ordered In0.5Al1.5O3 in R3 (ε_biax = -0.75% in the (10-10) plane) was studied in PBEsol, where its electron effective mass m* equals 0.36 m₀.
Within GFN1-xTB (tight binding), ordered Sn0.2Si0.8C in P3m1 (+3% [1-100] uniaxial strain) is found to have an electron effective mass m* of 0.74 m₀.
Within WC, YScSi2O7 in C2 is found to have an electron effective mass m* of 1.84 m₀.
ordered Ge0.5Si0.5O2 in P-42_1m was studied in r2SCAN, where its electron effective mass m* equals 0.37 m₀.
Within PBE+D3(BJ), ZnZrO2Br2 in P4mm is found to have an electron effective mass m* of 0.43 m₀.
Al4P3As in P-4m2 (+1.5% biaxial strain in the (001) plane) was studied in LDA+SOC (remark: doubtful), where its electron effective mass m* equals 0.34 m₀.
Within PBEsol, Sr2HfTiO6 in Pmm2 is found to have an electron effective mass m* of 1.50 m₀.
PbCaSn2O6 in P4/mmm was studied in PBEsol, where its electron effective mass m* equals 0.25 m₀.
Mg2TiSiO6 in R3 (-2.4% [11-20] uniaxial strain) was studied in PBEsol (remark: doubtful), where its electron effective mass m* equals 4.69 m₀.
Within r2SCAN, SnGeTi2O8 in P3 (at 6 GPa) is found to have an electron effective mass m* of 1.19 m₀.
Within PBE+D3(BJ), ordered SnS1.25Se0.75 in Pm (ordering with Pm symmetry, 50% of pairs unlike) (remark: doubtful) is found to have an electron effective mass m* of 0.32 m₀.
Within rSCAN, SrBaHfZrO6 in P4/mmm (remark: doubtful: the result may have an error that comes from the set-up or the analysis) is found to have an electron effective mass m* of 0.50 m₀.
Within PBEsol, La3Ti2N3O4 in I-4m2 (at 8 GPa) is found to have an electron effective mass m* of 0.40 m₀.
LiBiPb2O6 in R3 (ε_biax = -0.5% in the (0001) plane) was studied in PBEsol (remark: doubtful), where its electron effective mass m* equals 2.32 m₀.
Within LDA, BaPbSn2O6 in P4/mmm is found to have an electron effective mass m* of 0.23 m₀.
Within LDA, baddeleyite (zirconia) ((001) biaxial strain, ε_∥ = +2.25%, ε_⊥ = 0) is found to have an electron effective mass m* of 1.53 m₀.